RPBE gives Ca impurity in the Σ5 (001) twist GB of bcc Mo (0.99 nm² per solute atom) (remark: only its sign in r2SCAN was checked against measurements) a Rice-Wang embrittlement energy per solute atom, signed negative for embrittlers and positive for cohesion enhancers, solute not redistributed after cleavage of -2.71 eV.